Calculated properties

r2SCAN gives BaLuTe2Br (space group P4/mmm) a volume of 36.9 A^3/atom.
MACE-MPA-0 (machine-learned potential) predicts that AgCd2GaTe4 (space group I-42m) has a volume of 34.3 A^3/atom.
r2SCAN gives Pb4BiSbBr2 (space group Cmmm) a volume of 33.8 A^3/atom.
PET-OMat-S (machine-learned potential) gives Fe5Ni7 (space group C2/m) a volume of 11.2 A^3/atom.